Computed values

When HgBeS2 (P3m1) is calculated with LDA (remark: doubtful), the bulk modulus is 82 GPa.